Within r2SCAN, an O atom (bonded to 4 Zn; 2.70 Å from the defect) at an O vacancy holding one H (charge -1; as H on metal; the missing O was bonded to 2 In and 1 Zn; nearest metals In at 1.7 Å, Zn at 1.8 Å, In at 2.6 Å, Zn at 2.8 Å and In at 3.0 Å) in amorphous In-Zn mixed oxide with a molar In-to-Zn ratio of 1:5 (remark: not checked against measurements; a learned potential made the glass; it may ionize in a larger cell; metals trap two of the electrons, and in HSE06 such forms are almost never as stable as charge +1; without the cell's charged background, about 0.2 eV higher per unit of positive charge; with the core hole its sign may differ) is found to have an initial-state oxygen 1s core-electron binding energy minus its mean value in the film without defects of -0.01 eV and an initial-state O 1s core-level binding energy shift relative to the same atom in the defect-free structure of 0.10 eV.
Within r2SCAN, an O atom (bonded to 4 In; 2.63 Å from the defect) at an O vacancy holding two H (charge 0; as two H on metals; the missing O was bonded to 3 In and 1 Ga; nearest metals In at 2.1 Å, Ga at 2.2 Å, In at 2.4 Å, In at 2.4 Å and Ga at 3.7 Å) in amorphous phase of In-Ga-Zn-O with 3:2:1 cation stoichiometry (remark: not checked against measurements; a learned potential made the glass; with the core hole its sign may differ) is found to have an initial-state oxygen 1s core-electron binding energy minus its mean value in the film without defects of -0.23 eV and an initial-state O 1s core-level binding energy shift relative to the same atom in the defect-free structure of -0.17 eV.
Within r2SCAN, an O atom (bonded to 2 In and 1 Zn; 2.98 Å from the defect) at an O vacancy holding one H (charge -1; as H on metal; the missing O was bonded to 3 In; nearest metals In at 1.7 Å, In at 2.3 Å, In at 2.5 Å, In at 3.0 Å and In at 3.0 Å) in amorphous In-Zn mixed oxide with a molar In-to-Zn ratio of 2:1 (remark: not checked against measurements; a learned potential made the glass; the structure isn't a minimum in HSE06; it may ionize in a larger cell; metals trap two of the electrons, and in HSE06 such forms are almost never as stable as charge +1; without the cell's charged background, about 0.2 eV higher per unit of positive charge; with the core hole its sign may differ) is found to have an initial-state oxygen 1s core-electron binding energy minus its mean value in the film without defects of -0.02 eV and an initial-state O 1s core-level binding energy shift relative to the same atom in the defect-free structure of -0.14 eV.
An O atom (bonded to 3 In; 2.86 Å from the defect) at an O vacancy holding one H (charge +1; as H on metal; the missing O was bonded to 3 In; nearest metals In at 2.1 Å, In at 2.2 Å, In at 2.2 Å, In at 3.0 Å and In at 3.5 Å) in amorphous phase of In-Ga-Zn-O with 4:1:1 cation stoichiometry was studied in r2SCAN (remark: not checked against measurements; a learned potential made the glass; without the cell's charged background, about 0.2 eV higher per unit of positive charge; with the core hole its sign may differ), where its initial-state oxygen 1s core-electron binding energy minus its mean value in the film without defects equals 0.04 eV and its initial-state O 1s core-level binding energy shift relative to the same atom in the defect-free structure equals 0.23 eV.
An O atom (of a hydroxyl; neighbours In at 2.19 Å (which has 5 O), In at 2.27 Å (6 O), In at 2.29 Å (6 O); H at 0.987 Å; 0.99 Å from the defect) at interstitial H (charge +1; as a hydroxyl; nearest metals In at 2.6 Å, In at 2.7 Å, In at 2.8 Å, Zn at 3.0 Å and In at 3.1 Å) in amorphous In-Zn mixed oxide with a molar In-to-Zn ratio of 1:1 was studied in r2SCAN (remark: not checked against measurements; a learned potential made the glass; without the cell's charged background, about 0.2 eV higher per unit of positive charge; with the core hole its sign may differ), where its initial-state oxygen 1s core-electron binding energy minus its mean value in the film without defects equals 0.83 eV and its initial-state O 1s core-level binding energy shift relative to the same atom in the defect-free structure equals 0.86 eV.
Within r2SCAN, an O atom (bonded to 2 Ga and 2 Zn; to 1 Ga and 3 Zn without the defect; 1.65 Å from the defect) at an O vacancy with one H 3.9 Å away (charge -1; as H on metal; the missing O was bonded to 1 Ga and 3 Zn; the metals nearest to the vacant site are Ga at 1.6 Å, Zn at 1.6 Å, Ga at 2.0 Å, Ga at 3.2 Å and Ga at 3.3 Å) in amorphous phase of In-Ga-Zn-O with 1:3:2 cation stoichiometry (remark: not checked against measurements; a learned potential made the glass; it may ionize in a larger cell; metals trap two of the electrons, and in HSE06 such forms are almost never as stable as charge +1; without the cell's charged background, about 0.2 eV higher per unit of positive charge; with the core hole its sign may differ) is found to have an initial-state oxygen 1s core-electron binding energy minus its mean value in the film without defects of -0.58 eV and an initial-state O 1s core-level binding energy shift relative to the same atom in the defect-free structure of -0.10 eV.
An O atom (bonded to 3 Ga; 2.85 Å from the defect) at interstitial H (charge -1; as H on metal; nearest metals Ga at 1.6 Å, Ga at 1.8 Å, Ga at 2.8 Å, Ga at 2.8 Å and Ga at 3.0 Å) in amorphous Ga2O3 was studied in r2SCAN (remark: not checked against measurements; a learned potential made the glass; usually not the lowest form at this charge; includes a lasting rearrangement of the glass; without the cell's charged background, about 0.2 eV higher per unit of positive charge; with the core hole its sign may differ), where its initial-state oxygen 1s core-electron binding energy minus its mean value in the film without defects equals 0.20 eV and its initial-state O 1s core-level binding energy shift relative to the same atom in the defect-free structure equals 0.09 eV.
An O atom (bonded to 2 In and 2 Zn; 2.99 Å from the defect) at an O vacancy holding one H (charge -1; as H on metal; the missing O was bonded to 2 In and 2 Zn; nearest metals In at 1.7 Å, In at 2.1 Å, Zn at 2.3 Å, Zn at 2.3 Å and In at 3.2 Å) in amorphous In-Ga-Zn oxide (In:Ga:Zn = 4:2:3) was studied in r2SCAN (remark: not checked against measurements; a learned potential made the glass; metals trap two of the electrons, and in HSE06 such forms are almost never as stable as charge +1; without the cell's charged background, about 0.2 eV higher per unit of positive charge; with the core hole its sign may differ), where its initial-state oxygen 1s core-electron binding energy minus its mean value in the film without defects equals -0.12 eV and its initial-state O 1s core-level binding energy shift relative to the same atom in the defect-free structure equals -0.06 eV.
An O atom (bonded to 1 In, 1 Ga and 1 Zn; 2.90 Å from the defect) at an O vacancy holding one H (charge -1; as H on metal; the missing O was bonded to 1 In and 2 Ga; nearest metals Ga at 1.7 Å, Ga at 2.1 Å, Ga at 2.5 Å, In at 3.2 Å and In at 3.4 Å) in amorphous phase of In-Ga-Zn-O with 1:2:1 cation stoichiometry was studied in r2SCAN (remark: not checked against measurements; a learned potential made the glass; metals trap two of the electrons, and in HSE06 such forms are almost never as stable as charge +1; includes a lasting rearrangement of the glass; without the cell's charged background, about 0.2 eV higher per unit of positive charge; with the core hole its sign may differ), where its initial-state oxygen 1s core-electron binding energy minus its mean value in the film without defects equals -0.56 eV and its initial-state O 1s core-level binding energy shift relative to the same atom in the defect-free structure equals -0.04 eV.
Within r2SCAN, an O atom (bonded to 2 In and 2 Zn; 3.46 Å from the defect) at an O vacancy (charge +2; the missing O was bonded to 4 Zn; nearest metals Zn at 2.5 Å, Zn at 2.6 Å, Zn at 2.6 Å, Zn at 2.9 Å and Zn at 3.0 Å) in amorphous phase of In-Ga-Zn-O with 5:1:6 cation stoichiometry (remark: not checked against measurements; a learned potential made the glass; without the cell's charged background, about 0.2 eV higher per unit of positive charge; with the core hole its sign may differ) is found to have an initial-state oxygen 1s core-electron binding energy minus its mean value in the film without defects of 0.02 eV and an initial-state O 1s core-level binding energy shift relative to the same atom in the defect-free structure of 0.18 eV.
An O atom (bonded to 2 In and 2 Ga; 3.93 Å from the defect) at interstitial H (charge -1; as a hydroxyl; nearest metals In at 2.5 Å, Ga at 2.7 Å, In at 2.8 Å, In at 2.8 Å and Ga at 2.9 Å) in amorphous In-Ga mixed oxide with a molar In-to-Ga ratio of 2:1 was studied in r2SCAN (remark: not checked against measurements; a learned potential made the glass; it may ionize in a larger cell; metals trap two of the electrons, and in HSE06 such forms are almost never as stable as charge +1; includes a lasting rearrangement of the glass; without the cell's charged background, about 0.2 eV higher per unit of positive charge; with the core hole its sign may differ), where its initial-state oxygen 1s core-electron binding energy minus its mean value in the film without defects equals -0.22 eV and its initial-state O 1s core-level binding energy shift relative to the same atom in the defect-free structure equals 0.03 eV.
Within r2SCAN, an O atom (bonded to 2 In, 1 Ga and 1 Zn; 3.24 Å from the defect) at interstitial H (charge -1; as a hydroxyl; nearest metals In at 2.5 Å, In at 2.6 Å, In at 2.7 Å, In at 2.7 Å and In at 3.0 Å) in amorphous phase of In-Ga-Zn-O with 10:1:1 cation stoichiometry (remark: not checked against measurements; a learned potential made the glass; it may ionize in a larger cell; metals trap two of the electrons, and in HSE06 such forms are almost never as stable as charge +1; includes a lasting rearrangement of the glass; without the cell's charged background, about 0.2 eV higher per unit of positive charge; with the core hole its sign may differ) is found to have an initial-state oxygen 1s core-electron binding energy minus its mean value in the film without defects of 0.53 eV and an initial-state O 1s core-level binding energy shift relative to the same atom in the defect-free structure of -0.06 eV.
Within r2SCAN, an O atom (bonded to 1 In and 2 Ga; 3.59 Å from the defect) at an O vacancy holding one H (charge +1; as H on metal; the missing O was bonded to 1 In and 2 Ga; nearest metals Ga at 1.8 Å, In at 2.2 Å, Ga at 2.5 Å, Ga at 3.4 Å and Ga at 3.8 Å) in amorphous In-Ga-Zn oxide (In:Ga:Zn = 2:3:1) (remark: not checked against measurements; a learned potential made the glass; without the cell's charged background, about 0.2 eV higher per unit of positive charge; with the core hole its sign may differ) is found to have an initial-state oxygen 1s core-electron binding energy minus its mean value in the film without defects of -0.32 eV and an initial-state O 1s core-level binding energy shift relative to the same atom in the defect-free structure of -0.10 eV.
Within r2SCAN, an O atom (bonded to 1 In and 2 Ga; 3.81 Å from the defect) at interstitial H (charge +1; as a hydroxyl; nearest metals Ga at 2.4 Å, Ga at 2.5 Å, In at 2.6 Å, Ga at 2.9 Å and In at 3.3 Å) in amorphous In-Ga mixed oxide with a molar In-to-Ga ratio of 1:2 (remark: not checked against measurements; a learned potential made the glass; includes a lasting rearrangement of the glass; without the cell's charged background, about 0.2 eV higher per unit of positive charge; with the core hole its sign may differ) is found to have an initial-state oxygen 1s core-electron binding energy minus its mean value in the film without defects of -0.01 eV and an initial-state O 1s core-level binding energy shift relative to the same atom in the defect-free structure of 0.46 eV.
Within r2SCAN, an O atom (bonded to 1 Ga and 2 Zn; to 1 Ga and 3 Zn without the defect; 2.84 Å from the defect) at interstitial H (charge +1; as a hydroxyl; nearest metals Zn at 2.3 Å, Zn at 2.6 Å, In at 2.7 Å, Ga at 2.7 Å and Zn at 2.7 Å) in amorphous InGaZnO4 (cooled at 270 K/ps) (remark: not checked against measurements; a learned potential made the glass; without the cell's charged background, about 0.2 eV higher per unit of positive charge; with the core hole its sign may differ) is found to have an initial-state oxygen 1s core-electron binding energy minus its mean value in the film without defects of -0.78 eV and an initial-state O 1s core-level binding energy shift relative to the same atom in the defect-free structure of -0.10 eV.
Within r2SCAN, an O atom (bonded to 1 In and 2 Ga; 3.31 Å from the defect) at interstitial H (charge -1; as a hydroxyl; nearest metals Ga at 2.5 Å, In at 2.6 Å, In at 2.6 Å, Ga at 2.6 Å and In at 3.1 Å) in amorphous phase of In-Ga-Zn-O with 3:1:1 cation stoichiometry (remark: not checked against measurements; a learned potential made the glass; metals trap two of the electrons, and in HSE06 such forms are almost never as stable as charge +1; without the cell's charged background, about 0.2 eV higher per unit of positive charge; with the core hole its sign may differ) is found to have an initial-state oxygen 1s core-electron binding energy minus its mean value in the film without defects of -0.09 eV and an initial-state O 1s core-level binding energy shift relative to the same atom in the defect-free structure of 0.46 eV.
Within r2SCAN, an O atom (bonded to 2 In and 2 Zn; 3.42 Å from the defect) at an O vacancy holding one H (charge -1; as H on metal; the missing O was bonded to 1 In, 1 Ga and 2 Zn; nearest metals Ga at 2.0 Å, Zn at 2.1 Å, Zn at 2.1 Å, In at 2.5 Å and Ga at 3.3 Å) in amorphous phase of In-Ga-Zn-O with 3:1:2 cation stoichiometry (remark: not checked against measurements; a learned potential made the glass; it may ionize in a larger cell; metals trap two of the electrons, and in HSE06 such forms are almost never as stable as charge +1; without the cell's charged background, about 0.2 eV higher per unit of positive charge; with the core hole its sign may differ) is found to have an initial-state oxygen 1s core-electron binding energy minus its mean value in the film without defects of 0.53 eV and an initial-state O 1s core-level binding energy shift relative to the same atom in the defect-free structure of -0.13 eV.
Within r2SCAN, an O atom (bonded to 4 Zn; 3.03 Å from the defect) at an O vacancy (charge 0; the missing O was bonded to 4 Zn; nearest metals Zn at 1.6 Å, Zn at 1.7 Å, Zn at 1.8 Å, Zn at 1.8 Å and Ga at 3.5 Å) in amorphous phase of In-Ga-Zn-O with 1:1:4 cation stoichiometry (remark: not checked against measurements; a learned potential made the glass; with the core hole its sign may differ) is found to have an initial-state oxygen 1s core-electron binding energy minus its mean value in the film without defects of -0.46 eV and an initial-state O 1s core-level binding energy shift relative to the same atom in the defect-free structure of 0.05 eV.
Within r2SCAN, an O atom (bonded to 1 In and 3 Ga; 2.39 Å from the defect) at an O vacancy with one H 3.0 Å away (charge +1; as H on metal; the missing O was bonded to 2 In and 2 Ga; the metals nearest to the vacant site are In at 2.2 Å, Ga at 2.4 Å, Ga at 2.4 Å, In at 2.8 Å and Ga at 3.4 Å) in amorphous In-Ga mixed oxide with a molar In-to-Ga ratio of 1:1 (remark: not checked against measurements; a learned potential made the glass; without the cell's charged background, about 0.2 eV higher per unit of positive charge; with the core hole its sign may differ) is found to have an initial-state oxygen 1s core-electron binding energy minus its mean value in the film without defects of 0.04 eV and an initial-state O 1s core-level binding energy shift relative to the same atom in the defect-free structure of -0.05 eV.
Within r2SCAN, an O atom (bonded to 2 In and 1 Zn; to 2 In and 2 Zn without the defect; 2.77 Å from the defect) at an O vacancy (charge +2; the missing O was bonded to 3 In and 1 Zn; nearest metals In at 2.3 Å, In at 2.3 Å, In at 2.4 Å, Zn at 2.8 Å and Zn at 3.3 Å) in amorphous In-Ga-Zn oxide (In:Ga:Zn = 2:1:3) (remark: not checked against measurements; a learned potential made the glass; without the cell's charged background, about 0.2 eV higher per unit of positive charge; with the core hole its sign may differ) is found to have an initial-state oxygen 1s core-electron binding energy minus its mean value in the film without defects of -0.14 eV and an initial-state O 1s core-level binding energy shift relative to the same atom in the defect-free structure of 0.30 eV.
An O atom (bonded to 2 Ga and 1 Zn; 2.89 Å from the defect) at interstitial H (charge +1; as a hydroxyl; nearest metals Zn at 2.5 Å, Zn at 2.5 Å, Zn at 2.5 Å, Zn at 2.8 Å and Zn at 2.8 Å) in amorphous Ga-Zn mixed oxide with a molar Ga-to-Zn ratio of 1:2 was studied in r2SCAN (remark: not checked against measurements; a learned potential made the glass; without the cell's charged background, about 0.2 eV higher per unit of positive charge; with the core hole its sign may differ), where its initial-state oxygen 1s core-electron binding energy minus its mean value in the film without defects equals 0.84 eV and its initial-state O 1s core-level binding energy shift relative to the same atom in the defect-free structure equals 0.13 eV.
An O atom (bonded to 4 In; 2.74 Å from the defect) at an O vacancy (charge 0; the missing O was bonded to 4 In; nearest metals In at 1.9 Å, In at 2.0 Å, In at 2.4 Å, In at 2.5 Å and In at 3.6 Å) in amorphous In2O3 was studied in r2SCAN (remark: not checked against measurements; a learned potential made the glass; it may ionize in a larger cell; with the core hole its sign may differ), where its initial-state oxygen 1s core-electron binding energy minus its mean value in the film without defects equals 0.11 eV and its initial-state O 1s core-level binding energy shift relative to the same atom in the defect-free structure equals 0.25 eV.
Within r2SCAN, an O atom (bonded to 2 Ga and 1 Zn; 3.83 Å from the defect) at interstitial H (charge +1; as a hydroxyl; nearest metals Ga at 2.3 Å, Zn at 2.4 Å, Zn at 2.4 Å, Ga at 2.7 Å and Ga at 3.0 Å) in amorphous In-Ga-Zn oxide (In:Ga:Zn = 1:4:1) (remark: not checked against measurements; a learned potential made the glass; without the cell's charged background, about 0.2 eV higher per unit of positive charge; with the core hole its sign may differ) is found to have an initial-state oxygen 1s core-electron binding energy minus its mean value in the film without defects of 0.04 eV and an initial-state O 1s core-level binding energy shift relative to the same atom in the defect-free structure of 0.03 eV.
An O atom (bonded to 3 In; 3.61 Å from the defect) at an O vacancy (charge +2; the missing O was bonded to 2 In, 1 Ga and 1 Zn; nearest metals Ga at 1.6 Å, Zn at 2.1 Å, In at 2.6 Å, In at 2.8 Å and Zn at 3.4 Å) in amorphous In-Ga-Zn oxide (In:Ga:Zn = 2:1:2) was studied in r2SCAN (remark: not checked against measurements; a learned potential made the glass; without the cell's charged background, about 0.2 eV higher per unit of positive charge; with the core hole its sign may differ), where its initial-state oxygen 1s core-electron binding energy minus its mean value in the film without defects equals -0.40 eV and its initial-state O 1s core-level binding energy shift relative to the same atom in the defect-free structure equals 0.09 eV.
Within r2SCAN, an O atom (bonded to 3 In and 1 Zn; 3.86 Å from the defect) at an O vacancy holding one H (charge -1; as H on metal; the missing O was bonded to 4 In; nearest metals In at 1.7 Å, In at 2.4 Å, In at 2.4 Å, In at 2.8 Å and Zn at 3.4 Å) in amorphous In-Zn mixed oxide with a molar In-to-Zn ratio of 5:1 (remark: not checked against measurements; a learned potential made the glass; metals trap two of the electrons, and in HSE06 such forms are almost never as stable as charge +1; without the cell's charged background, about 0.2 eV higher per unit of positive charge; with the core hole its sign may differ) is found to have an initial-state oxygen 1s core-electron binding energy minus its mean value in the film without defects of -0.06 eV and an initial-state O 1s core-level binding energy shift relative to the same atom in the defect-free structure of 0.09 eV.
Within r2SCAN, an O atom (neighbours Ga at 1.89 Å (which has 4 O), Zn at 2.00 Å (4 O), Zn at 2.03 Å (4 O), Zn at 2.11 Å (5 O)) in amorphous Ga-Zn mixed oxide with a molar Ga-to-Zn ratio of 1:5 (defect-free, quenched sample 3) (remark: not checked against measurements; a learned potential made the glass) is found to have an initial-state oxygen 1s core-electron binding energy minus its mean value in the film without defects of 0.66 eV.
An O atom (bonded to 2 In and 1 Ga; 3.34 Å from the defect) at an O vacancy holding one H (charge +1; as H on metal; the missing O was bonded to 3 In and 1 Ga; nearest metals In at 2.1 Å, In at 2.1 Å, Ga at 2.4 Å, In at 2.6 Å and In at 3.6 Å) in amorphous In-Ga oxide (In:Ga = 3:1) was studied in r2SCAN (remark: not checked against measurements; a learned potential made the glass; without the cell's charged background, about 0.2 eV higher per unit of positive charge; with the core hole its sign may differ), where its initial-state oxygen 1s core-electron binding energy minus its mean value in the film without defects equals -0.26 eV and its initial-state O 1s core-level binding energy shift relative to the same atom in the defect-free structure equals -0.09 eV.
Within r2SCAN, an O atom (bonded to 2 In and 2 Zn; 3.52 Å from the defect) at interstitial H (charge +1; as a hydroxyl; nearest metals Zn at 2.2 Å, Zn at 2.5 Å, In at 2.7 Å, In at 2.8 Å and Zn at 2.8 Å) in amorphous In-Zn mixed oxide with a molar In-to-Zn ratio of 1:3 (remark: not checked against measurements; a learned potential made the glass; without the cell's charged background, about 0.2 eV higher per unit of positive charge; with the core hole its sign may differ) is found to have an initial-state oxygen 1s core-electron binding energy minus its mean value in the film without defects of 0.04 eV and an initial-state O 1s core-level binding energy shift relative to the same atom in the defect-free structure of 0.10 eV.
Within r2SCAN, an O atom (bonded to 1 In and 2 Ga; 2.65 Å from the defect) at interstitial H (charge -1; as a hydroxyl; nearest metals Zn at 2.6 Å, Ga at 2.7 Å, In at 2.7 Å, In at 2.7 Å and Zn at 3.1 Å) in amorphous In-Ga-Zn oxide (In:Ga:Zn = 2:1:1) (remark: not checked against measurements; a learned potential made the glass; it may ionize in a larger cell; metals trap two of the electrons, and in HSE06 such forms are almost never as stable as charge +1; without the cell's charged background, about 0.2 eV higher per unit of positive charge; with the core hole its sign may differ) is found to have an initial-state oxygen 1s core-electron binding energy minus its mean value in the film without defects of 0.21 eV and an initial-state O 1s core-level binding energy shift relative to the same atom in the defect-free structure of -0.04 eV.
Within r2SCAN, an O atom (bonded to 3 In and 1 Ga; to 2 In, 1 Ga and 1 Zn without the defect; 2.74 Å from the defect) at interstitial H (charge -1; as a hydroxyl; nearest metals Zn at 2.6 Å, In at 2.6 Å, Ga at 2.6 Å, Zn at 2.6 Å and Ga at 2.7 Å) in amorphous phase of In-Ga-Zn-O with 5:1:3 cation stoichiometry (remark: not checked against measurements; a learned potential made the glass; it may ionize in a larger cell; metals trap two of the electrons, and in HSE06 such forms are almost never as stable as charge +1; includes a lasting rearrangement of the glass; without the cell's charged background, about 0.2 eV higher per unit of positive charge; with the core hole its sign may differ) is found to have an initial-state oxygen 1s core-electron binding energy minus its mean value in the film without defects of 0.36 eV and an initial-state O 1s core-level binding energy shift relative to the same atom in the defect-free structure of -0.62 eV.
Within r2SCAN, an O atom (bonded to 2 In and 1 Zn; 3.92 Å from the defect) at an O vacancy holding two H (charge +2; as one H on metal and a hydroxyl; the missing O was bonded to 1 In and 3 Zn; nearest metals Zn at 1.7 Å, In at 1.9 Å, Zn at 2.2 Å, Zn at 2.7 Å and In at 3.3 Å) in amorphous In-Zn oxide (In:Zn = 1:2) (remark: not checked against measurements; a learned potential made the glass; without the cell's charged background, about 0.2 eV higher per unit of positive charge; with the core hole its sign may differ) is found to have an initial-state oxygen 1s core-electron binding energy minus its mean value in the film without defects of -0.94 eV and an initial-state O 1s core-level binding energy shift relative to the same atom in the defect-free structure of 0.12 eV.
Within r2SCAN, an O atom (bonded to 1 In, 1 Ga and 1 Zn; 2.68 Å from the defect) at an O vacancy (charge +2; the missing O was bonded to 1 Ga and 3 Zn; nearest metals Zn at 2.0 Å, Zn at 2.5 Å, Zn at 2.8 Å, Zn at 2.8 Å and Ga at 3.0 Å) in amorphous phase of In-Ga-Zn-O with 1:3:6 cation stoichiometry (remark: not checked against measurements; a learned potential made the glass; includes a lasting rearrangement of the glass; without the cell's charged background, about 0.2 eV higher per unit of positive charge; with the core hole its sign may differ) is found to have an initial-state oxygen 1s core-electron binding energy minus its mean value in the film without defects of 0.32 eV and an initial-state O 1s core-level binding energy shift relative to the same atom in the defect-free structure of 0.28 eV.